HSE06 gives Ca on Hf's site next to W on Hf's site in monoclinic HfO2 in P21/c (charge -2, spin 1, about C1 symmetry, nucleus: Hf with 7 O at 2.05 to 2.23 Å, 3.41 Å from the atom with the most spin) (remark: hardly checked against measurements for such a metal; the isotropic part lacks core polarization) a ¹⁷⁷Hf HFC principal value Aii (lowest in magnitude) of 4.49 MHz, a hafnium-177 hyperfine interaction tensor eigenvalue with the middle absolute value of 4.77 MHz and a principal component of A(¹⁷⁷Hf) with the largest absolute value of 5.10 MHz.